When the reaction N-H* + Si2Cl6 → N-SiCl3* + SiHCl3 (first ligand exchange; SiCl3 = trichlorosilyl) on β-Si3N4(0001) with 6.0 NH2 and 6.0 NH per nm² (1.50 nm² cell) is calculated with RPBE//r²SCAN+rVV10 (remark: not checked against measurements; other bonds change too), the adsorption energy before reaction (negative if bound) is 0.85 eV.

We ran HSE06 ΔSCF on an O atom (bonded to 1 Si at 1.63 Å and 1 Sn at 1.94 Å with an angle of 114°; at the interface) in a stack of amorphous SiO2 on rutile SnO2(101) (remark: atoms' shifts narrowly missed their lab check; one small model of the interface) and found that its core-level O 1s binding-energy shift (relative to the mean line inside the rutile SnO2) is 0.98 eV.

When gaseous Mo(iPrCp)H⁻ (sextet, anion of: hydrido(isopropylcyclopentadienyl)molybdenum) is calculated with ωB97X-D3(BJ) (remark: a ground state's spin is unsure), the zero-point energy is 4.675 eV.

When a Si dangling bond (backed by two Ge and one Si) with added Cl near the interface of HfO2/SiO2 on Si0.75Ge0.25(001) strained to Si (0.6 Å into the Si0.75Ge0.25 from interface 4, the lower (001) face of Si0.75Ge0.25 against SiO2) is calculated with DFT-HSE06 (remark: one site in one model; shallow levels aren't counted; a lower structure may be missing), the stable charge across the gap of Si0.75Ge0.25 is 0.00 e.

We ran r²SCAN+rVV10//rev-vdW-DF2 on the reaction CCHCHCHCCHO* → CCCHCHCCHO* + H* on Mo(111) (remark: the same calculation in rev-vdW-DF2 missed its lab check) and found that its activation barrier from the adsorbed reactant is 0.24 eV.

We ran DFT-r2SCAN on the F–N complex (F_O–N_O) in polar orthorhombic HfO2 (space group Pca2_1, orthorhombic) (in its lowest form at each charge) (remark: not checked against measurements) and found that its relaxation volume (charge -2, Fermi level at the valence band top) is 8.1 Å³, its relaxation volume (charge -2, Fermi level at the conduction band bottom) is 4.5 Å³, its slope of the formation energy with tensile biaxial strain in the (001) plane (charge -2, Fermi level at the valence band top) is -48 meV/% and its slope of the formation energy with tensile strain under uniaxial stress along [100] (charge -2, Fermi level at the valence band top) is 14 meV/%.

We ran r²SCAN with half a core hole on an O atom (neighbours Ga at 1.84 Å (which has 4 O), Zn at 1.95 Å (4 O), Ga at 1.98 Å (5 O)) in non-crystalline In–Ga–Zn oxide with [In]:[Ga]:[Zn] = 1:2:1 (defect-free, quenched sample 4, 1 eV broadening, energy scale calibrated to ZnO's measured peak) (remark: not checked against measurements; a learned potential made the glass) and found that its peak cross-section of the O K-edge absorption (1st of 5 peaks) is 1.20 Mb, its peak cross-section of the O K-edge absorption (2nd of 5 peaks) is 0.92 Mb, its peak cross-section of the O K-edge absorption (3rd of 5 peaks) is 0.74 Mb, its peak cross-section of the O K-edge absorption (4th of 5 peaks) is 0.78 Mb and its peak cross-section of the O K-edge absorption (5th of 5 peaks) is 0.44 Mb.

We ran r²SCAN with semicore states on an O atom (bonded to 2 Ga and 1 Zn at 1.88 to 1.97 Å) in a-InGaZnO4 (low density, 4.75 g/cc) (defect-free, quenched sample 4) (remark: such values missed their lab check; a learned potential made the glass) and found that its quadrupole coupling C_Q of ¹⁷O is 4.21 MHz.